Calculated properties

crystal & space group & theory & result \\
\hline
RbCeVO$_{5}$ & #15 & r2SCAN & atomic volume 17.3 Å^3/atom \\
KPbPdF$_{6}$ & #74 & r²SCAN shifted to the HSE06 gap & photon energy hν at the 1 per micron onset of direct absorption 3.25 eV; theoretical offset of the absorption onset above the band gap 0.17 eV; photon energy hν at the 10 per micron onset of direct absorption 3.28 eV; direct contribution to the absorption coefficient at 589 nm 0.00 per μm; ideal solar conversion efficiency of a 0.5 micron thick PV cell without phonon-assisted absorption 2.4 % \\
AgAu3InGa & P21/m & r2SCAN & DOS at E$_{F}$ 0.26 per eV per atom \\
CaPtAuIn$_{2}$ & #129 & r2SCAN & interband part of Im ε(ω) at a photon energy of 0.5 eV 88; interband part of Im ε(ω) at a photon energy of 0.75 eV 60; interband part of Im ε(ω) at a photon energy of 1 eV 42; interband part of Im ε(ω) at a photon energy of 1.25 eV 25; interband part of Im ε(ω) at a photon energy of 1.5 eV 17; interband part of Im ε(ω) at a photon energy of 2 eV 9.9 \\